First-principles data

We ran r²SCAN+rVV10 on a free-standing (111) film of 6 cation layers cut from monoclinic (P21/c) Hf0.5Zr0.5O2 (Hf and Zr in alternate planes, bare, doped with 2 N for O and 1 O vacancy per 49 Å² cell, dopants in the outermost cation layer) (remark: not checked against measurements; the k-mesh can miss a band edge) and found that its ionisation energy (face near the dopants) is 6.07 eV, its ionisation energy (far face) is 6.86 eV, its electron affinity (face near the dopants) is 2.34 eV, its electron affinity (far face) is 3.13 eV and its calculated band gap (counting any surface states) is 3.73 eV.